Computed values

Crystal  Case  Theory  Remark  Result
amorphous In-Ga-Zn oxide (In:Ga:Zn = 1:4:1)  O atom (neighbours Ga at 1.92 Å (which has 4 O), Zn at 2.13 Å (4 O), In at 2.14 Å (6 O), In at 2.16 Å (5 O); 3.77 Å from the defect) at an O vacancy holding two H (charge 0; as two H on metals; the missing O was bonded to 2 Ga and 1 Zn; nearest metals Ga at 1.8 Å, Ga at 2.4 Å, Zn at 2.6 Å, Ga at 3.0 Å and Ga at 3.6 Å)  LAK ΔSCF on r2SCAN geometries  not checked against measurements; a learned potential made the glass; includes a lasting rearrangement of the glass  core-level O 1s binding-energy shift (relative to its element's mean in the defect-free film) 0.39 eV
amorphous ternary oxide containing indium and gallium in a mole ratio of 1 to 2  O atom (neighbours Ga at 1.85 Å (which has 4 O), Ga at 1.89 Å (4 O), Ga at 2.05 Å (5 O); 2.8 Å from the defect) at an O vacancy (charge +2; the missing O was bonded to 1 In and 2 Ga; nearest metals In at 2.1 Å, Ga at 2.2 Å, Ga at 2.4 Å, Ga at 3.0 Å and Ga at 3.7 Å)  HSE06 ΔSCF on r2SCAN geometries  not checked against measurements; a learned potential made the glass; includes a lasting rearrangement of the glass; without the cell's charged background, about 0.2 eV higher per unit of positive charge  core-level O 1s binding-energy shift (relative to its element's mean in the defect-free film) 0.32 eV
m-phase HfO₂(001) on an amorphous SiO₂ layer  O atom (bonded to 2 Si at 1.58 to 1.69 Å with an angle of 123°; 2.4 Å from the defect's centre; 6.1 Å into the amorphous SiO2 from the interface) at an O vacancy (charge +2; 4.9 Å into the amorphous SiO2 from the interface) in a stack  r2SCAN ΔSCF on HSE06 geometries  atoms' shifts narrowly missed their lab check; one small model of the interface; a final state kept from drawing electrons into an empty level; includes this model's interface dipole  core-level O 1s binding-energy shift (relative to the mean line inside the monoclinic HfO2 without the defect) 4.73 eV
N-incorporated SiO₂ on Si(001)  O atom (bonded to 2 Si at 1.62 to 1.64 Å with an angle of 129°; 2.8 Å from the defect's centre; 4.9 Å into the amorphous SiO2 from the interface) at a Si dangling bond (backed by three O) with added OH (charge 0; 5.4 Å into the amorphous SiO2 from the interface) in a stack  PBEsol ΔSCF on HSE06 geometries  atoms' shifts narrowly missed their lab check; one small model of the interface  core-level O 1s binding-energy shift (relative to the same atom without the defect) 0.35 eV; initial-state part of the O 1s shift (relative to the same atom without the defect) 0.42 eV; final-state (screening) part of the O 1s shift (relative to the same atom without the defect) -0.07 eV